r2SCAN+rVV10 run on OH-terminated amorphous HfO₂ (6.7 OH nm⁻²), reaction C2H5* + H2O → C2H6O + H* at a full inhibitor layer of iodoethane (bound by EtI → C2H5* + I*; 1.7 per nm²), surface cell area 1.19 nm² (remark: one patch of a glass that a learned potential made) finished: lower bound on the transition state's imaginary frequency = 456 cm-1, zero-point correction to the transition-state energy (relative to the separated reactants) = 0.14 eV
r2SCAN+rVV10 run on Cl-terminated Si(100)-(2×1), one Cl per surface dimer atom, reaction Cl* + HfCp(NMe2)3 → NMe2* + Hf(C5H5)Cl(NMe2)2 (HfCp(NMe2)3 = (cyclopentadienyl)tris(dimethylamido)hafnium), surface cell area 1.18 nm² finished: lower bound on the transition state's imaginary frequency = 75 cm-1, zero-point correction to the transition-state energy (relative to the separated reactants) = 0.06 eV